Calculated properties

An In atom (neighbours O at 2.09, 2.11, 2.14, 2.20, 2.23 and 2.37 Å; nearest metal In at 3.02 Å; 4.89 Å from the defect) at an O vacancy (charge +1; the missing O was bonded to 1 Ga and 2 Zn; nearest metals Zn at 1.8 Å, Zn at 2.6 Å, Ga at 3.5 Å, Zn at 3.6 Å and Zn at 3.6 Å) in glassy InGaZnO4 was studied in r2SCAN (remark: a learned potential made the glass; it may ionize in a larger cell; this form is never the stable one in HSE06), where its local s spin magnetization inside the PAW sphere equals 0.001 electrons, its p contribution to the atom's net spin in its projector augmented-wave (PAW) sphere equals 0.001 electrons and its d-projected spin population within the atomic PAW sphere equals 0.000 electrons.